DFT results

Compound  Symmetry  Theory  Mean interband ε2 from 800 to 2500 nm
Y4Ga5Si2  P2/m  DFT-r2SCAN  33